Relaxed structures from a DFT study of the aqueous cleavage of the Sn-O bond of Sn(OH)2F-OSn(OH)3 (a cluster model of SnO2) by H2O2 (keeping its O-O bond); 3 further explicit waters

They can include metastable forms and fragments. Learned potentials proposed many of the starting structures.

The reactants' complex (1 F, 13 H, 11 O and 2 Sn atoms, singlet), relaxed in B3LYP-D4 in a continuum of water:
27
pbc="F F F"
O 0.204 0.635 -3.408
Sn -0.093 1.422 -1.6
O -1.951 1.531 -0.83
O 0.053 3.332 -2.261
O -0.134 -0.637 -0.959
Sn 0.624 -1.782 0.631
O 2.506 -0.801 0.006
O -1.267 -2.377 1.042
F 1.066 -3.242 -0.661
O -3.037 -0.477 1.53
O -2.2 0.691 1.643
O 1.6 -2.556 2.204
O 0.355 0.043 1.801
O 1.388 1.548 -0.212
H 0.239 1.339 -4.077
H -2.341 2.406 -0.994
H -0.066 3.967 -1.537
H 2.332 0.178 -0.135
H -1.278 -3.038 1.754
H -0.625 0.279 1.85
H -2.158 1.042 0.698
H -2.373 -1.212 1.351
H 1.935 -3.443 1.993
H -0.583 -1.198 -1.613
H 0.771 0.805 1.322
H 3.214 -0.874 0.67
H 1.818 2.419 -0.208

The products' complex (1 F, 13 H, 11 O and 2 Sn atoms, singlet), relaxed in B3LYP-D4 in a continuum of water:
27
pbc="F F F"
O 2 -0.332 -2.288
Sn 0.363 -1.364 -1.303
O 1.279 -1.238 0.478
O 0.724 -2.962 -2.401
O -0.773 0.076 -2.015
Sn -1.187 1.509 1.464
O -2.424 1.116 -0.079
O -1.767 1.961 3.32
F -1.211 3.48 1.041
O -1.391 -0.586 1.807
O -0.352 -1.096 2.675
O 0.776 1.459 1.067
O 1.906 2.049 -1.324
O -1.275 -2.194 -0.138
H 2.882 -0.733 -2.196
H 2.241 -1.361 0.414
H 0.18 -3.715 -2.114
H -2.786 1.939 -0.447
H 2.755 2.476 -1.135
H -2.114 -2.275 -0.624
H 0.371 -1.288 2.027
H 1.077 0.526 0.993
H 1.464 1.929 -0.439
H -1.934 1.148 3.825
H -1.425 0.396 -1.339
H 2.058 0.633 -1.934
H -1.437 -1.554 0.665

An intermediate (1 F, 13 H, 11 O and 2 Sn atoms, singlet), relaxed in B3LYP-D4 in a continuum of water:
27
pbc="F F F"
O 1.37 -0.396 -3.501
Sn 0.854 0.228 -1.697
O -0.696 1.389 -2.28
O 1.654 1.676 -0.563
O -0.271 -0.958 -0.447
Sn -0.231 -1.038 1.749
O 1.809 -1.039 1.632
O -0.329 -3.056 1.783
F -0.319 -0.759 3.734
O -2.275 -0.677 1.699
O -2.797 -0.512 0.358
O 0.01 1.172 1.581
O -1.995 2.022 0.002
O 2.442 -1.022 -0.833
H 2.074 -1.066 -3.456
H -1.231 0.989 -2.985
H 1.338 2.55 -0.847
H 2.178 -1.794 2.119
H -1.584 1.907 -0.898
H 3.342 -0.691 -0.997
H -2.716 0.469 0.226
H 0.764 1.43 0.987
H -0.782 1.573 1.122
H -1.241 -3.35 1.933
H -1.237 -0.858 -0.622
H -2.442 2.882 0.008
H 2.311 -1.071 0.191

An intermediate (1 F, 13 H, 11 O and 2 Sn atoms, singlet), relaxed in B3LYP-D4 in a continuum of water:
27
pbc="F F F"
O -1.295 1.674 -2.153
Sn -1.085 -0.218 -1.463
O -2.455 -1.127 -2.648
O -0.271 -2.054 -1.009
O 0.594 0.479 -0.307
Sn 1.29 0.13 1.638
O 1.729 -0.29 3.552
O -0.79 0.083 2.278
F 3.153 -0.082 0.929
O 1.433 2.182 1.928
O 1.3 2.915 0.685
O 0.954 -1.939 1.163
O 0.416 -0.284 -3.171
O -2.241 0.01 0.233
H -1.863 2.178 -1.55
H -3.036 -0.466 -3.057
H -0.914 -2.773 -1.116
H 2.688 -0.253 3.696
H 1.062 -1.007 -3.085
H -1.045 0.83 2.846
H 2.224 3.129 0.463
H 0.41 -2.079 0.271
H 0.503 -2.436 1.867
H 0.725 1.441 -0.447
H 0.939 0.528 -3.289
H -1.456 0.058 1.471
H -2.969 -0.631 0.274

An intermediate (1 F, 13 H, 11 O and 2 Sn atoms, singlet), relaxed in B3LYP-D4 in a continuum of water:
27
pbc="F F F"
O 0.986 1.458 2.154
Sn -0.835 1.686 1.429
O -1.761 2.672 2.909
O -1.944 0.008 1.307
O 0.112 0.54 -0.529
Sn 1.093 -1.559 -0.477
O -0.717 -2.111 0.579
O -0.001 -2.013 -2.126
F 1.94 -3.366 -0.396
O 2.656 -0.666 -1.532
O 2.63 0.774 -1.374
O 1.746 -0.998 1.352
O -1.56 0.162 -2.417
O -1.271 3.091 0.1
H 1.34 0.573 1.863
H -1.536 2.3 3.777
H -2.553 -0.069 2.061
H -1.328 -2.634 0.032
H -1.16 -0.745 -2.478
H 0.884 1.056 -0.872
H 3.245 0.927 -0.633
H 2.708 -1.112 1.412
H -1.25 -1.298 0.916
H -2.465 0.032 -2.092
H 0.581 -2.11 -2.897
H -0.601 0.52 -1.276
H -0.942 2.882 -0.789

An intermediate (1 F, 13 H, 11 O and 2 Sn atoms, singlet), relaxed in B3LYP-D4 in a continuum of water:
27
pbc="F F F"
O -0.956 2.052 -0.387
Sn 0.583 1.161 -1.609
O 1.597 1.261 0.292
O -0.854 0.891 -2.993
O -0.244 -0.793 -0.663
Sn -1.065 -1.181 1.664
O -1.628 -1.72 3.511
O -2.054 0.574 1.33
F -2.514 -2.151 0.651
O 0.191 -2.836 1.369
O 1.194 -2.64 0.346
O 0.536 -0.003 2.177
O 2.002 -0.091 -2.315
O 1.266 2.956 -2.203
H -1.655 2.474 -0.914
H 1.165 0.729 1.092
H -0.485 0.445 -3.772
H 1.953 -2.269 0.834
H -2.97 0.41 1.053
H -1.431 1.443 0.318
H -2.423 -2.276 3.489
H 1.228 -0.528 2.613
H 2.517 0.953 0.219
H 0.47 -1.5 -0.564
H 2.698 0.419 -2.759
H -0.915 -1.16 -1.269
H 1.796 3.382 -1.51

An intermediate (1 F, 13 H, 11 O and 2 Sn atoms, singlet), relaxed in B3LYP-D4 in a continuum of water:
27
pbc="F F F"
O -1.311 -2.486 0.399
Sn -0.115 -1.931 -1.133
O -0.771 -1.588 -2.983
O 0.39 -3.854 -1.503
O -0.722 0.044 -0.532
Sn -0.576 1.139 1.243
O -0.356 1.821 3.116
O 0.355 2.644 0.213
F -2.467 1.721 1.029
O 1.56 0.325 1.317
O 2.524 1.361 1.048
O -1.185 -0.695 2.172
O -0.336 1.985 -2.347
O 1.737 -1.305 -0.585
H -1.206 -3.422 0.634
H -1.051 -0.67 -3.13
H 0.834 -3.941 -2.361
H 0.254 2.576 3.136
H -0.06 2.496 -1.549
H 1.71 -0.369 0.549
H 1.946 2.046 0.608
H -1.253 -1.51 1.538
H -0.671 -0.956 2.956
H -0.655 0.687 -1.294
H 0.209 3.513 0.62
H -1.15 2.412 -2.656
H 2.365 -2.042 -0.503

An intermediate (1 F, 13 H, 11 O and 2 Sn atoms, singlet), relaxed in B3LYP-D4 in a continuum of water:
27
pbc="F F F"
O 1.807 0.671 -2.507
Sn 0.566 1.31 -1.058
O -0.877 1.784 0.303
O 0.91 3.262 -1.421
O 0.034 -0.691 -0.586
Sn -0.208 -1.85 1.202
O -1.119 1.18 -2.539
O -2.098 -2.36 0.637
F -0.597 -2.618 3.018
O -2.779 -0.18 1.93
O -1.348 -0.003 1.991
O 0.717 -3.457 0.419
O 1.417 -0.837 1.918
O 2.012 1.196 0.554
H 1.922 -0.292 -2.479
H -0.772 2.684 0.65
H 1.586 3.376 -2.108
H -1.908 1.699 -2.301
H -2.204 -2.277 -0.324
H 1.367 -0.689 2.876
H -1.17 0.793 1.332
H -2.83 -1.013 1.376
H 1.68 -3.379 0.506
H 0.013 -1.262 -1.371
H 1.829 0.374 1.167
H -0.889 1.435 -3.45
H 2.939 1.143 0.264

The products' complex (1 F, 13 H, 11 O and 2 Sn atoms, singlet), relaxed in B3LYP-D4 in a continuum of water:
27
pbc="F F F"
O 3.382 -0.893 -1.957
Sn 1.518 -1.38 -1.349
O 1.647 -3.274 -1.935
O 0.471 0.036 -2.321
O 1.688 -0.781 0.583
Sn -1.549 1.484 1.063
O -3.568 1.465 1.056
O -1.153 1.913 2.996
F -1.542 3.395 0.451
O -1.345 -0.6 1.177
O -0.46 -1.039 2.229
O 0.625 1.606 0.758
O -1.573 1.02 -1.083
O -0.508 -2.003 -0.785
H 3.597 0.024 -1.72
H 2.527 -3.454 -2.305
H 1.058 0.7 -2.72
H -3.903 0.59 1.307
H -0.737 0.671 -1.551
H -0.911 -1.433 -0.034
H 0.414 -1.06 1.762
H 1.102 0.716 0.719
H -1.923 1.743 -1.629
H -1.977 2.13 3.46
H 2.611 -0.786 0.889
H 1.075 2.14 1.435
H -0.567 -2.93 -0.497

A reactant or product on its own (1 F, 3 H, 4 O and 1 Sn atoms, singlet), relaxed in B3LYP-D4 in a continuum of water:
9
pbc="F F F"
O -1.732 0.773 -1.268
O -0.716 -0.253 -1.385
Sn 0.441 -0.187 0.268
O 2.027 -1.333 0.136
O 1.083 1.592 0.791
F -0.735 -0.831 1.704
H -2.517 0.258 -1.003
H 1.796 -2.253 -0.083
H 0.353 2.235 0.84
